Computed values

[SCAN] AlAs2In3N2 (space group Cmm2), at the lattice parameters of In3AlN2P2: density of states N(E) averaged over approximately E_F ± 0.2 eV = 0.105 states/eV per atom
[LDA] LiFeP (space group P4/nmm): density of states N(E) averaged over approximately E_F ± 0.2 eV = 0.510 states/eV per atom
[PBEsol+SOC] Pt2Si (space group I4/mmm): density of states N(E) averaged over approximately E_F ± 0.2 eV = 0.256 states/eV per atom, Fermi velocity averaged over the Fermi surface = 9.591 10⁵ m/s
[LDA (VWN)] CHfNTi (space group P3m1): density of states N(E) averaged over approximately E_F ± 0.2 eV = 0.570 states/eV per atom, Fermi velocity averaged over the Fermi surface = 3.181 10⁵ m/s
[PBEsol] CaCu5-type LaNi5, +0.5% isotropic strain within the (0001) plane: density of states N(E) averaged over approximately E_F ± 0.2 eV = 1.028 states/eV per atom, spin polarization ratio near the Fermi energy = -24.30 %, maximum atom-resolved spin moment = 0.301 μB, E_strained − E_unstrained = 0.573 meV atom⁻¹, ⟨σ_∥⟩ (tension positive) = 1.317 GPa
[LDA] NbS3SeW, two-dimensional structure, -1.5% in-plane uniaxial strain perpendicular to the shortest lattice vector: density of states N(E) averaged over approximately E_F ± 0.2 eV = 0.540 states/eV per atom
[PBEsol] Ti2Ta2Co5Ni (space group P4mm), -2% uniaxial strain along [001]: density of states N(E) averaged over approximately E_F ± 0.2 eV = 1.202 states/eV per atom, spin polarization ratio near the Fermi energy = -8.63 %, maximum atom-resolved spin moment = 0.628 μB, E_strained − E_unstrained = 1.207 meV atom⁻¹, stress along the uniaxial loading direction (positive for tension) = 0.971 GPa
[SCAN] PdPt2Ti (space group P4mm), at the lattice parameters of TiCo2Pd (remark: doubtful): density of states N(E) averaged over approximately E_F ± 0.2 eV = 0.853 states/eV per atom, maximum atom-resolved spin moment = 0.351 μB